SOGGA run on Mo2Co3Si4(010) surface [Imm2, orthorhombic], 11.6 Å thick film finished: work function = 4.6 eV
HISS run on Zr2Pd3NiAl2(11-20) surface [P3m1, trigonal], 10.5 Å thick film finished: work function = 4.3 eV
HISS run on Sc5As4S [I4/m], (100) surface, 8.5 Å film finished: work function = 3.7 eV
AM05 run on Ti4CrGa3(100) surface [I4/mmm, tetragonal], 10.7 Å thick film finished: work function = 4.1 eV
optB88-vdW run on Nb2CSTe [P3m1], sheet, 2 layers (remark: doubtful) finished: work function = 6.0 eV
DFT (r2SCAN) run on LaRh2Zn5 [Immm], (010) surface, 3.7 Å film finished: work function = 4.0 eV
DFT (r2SCAN) run on Y2AgSe(110) surface [Cmcm, orthorhombic], 3.9 Å thick film finished: work function = 2.9 eV
vdW-DF-C09 run on TiV3(100) surface [P4/nmm, tetragonal], 8.9 Å thick film finished: work function = 3.1 eV
r2SCAN+rVV10 run on ZrCoSi(100) surface [Pnma, orthorhombic], 9.6 Å thick film finished: work function = 4.8 eV
DFT (r2SCAN) run on CaLaRh4In2(11-20) surface [P-6m2, hexagonal], 6.8 Å thick film finished: work function = 3.6 eV
WC run on Sc3Ru3Ge2Si [P-62m], (10-10) surface, 6.0 Å film finished: work function = 3.6 eV
hybrid DFT (HSE06) run on Ba2Cu3O5(100) surface [Cmmm, orthorhombic], 4.0 Å thick film finished: work function = 3.9 eV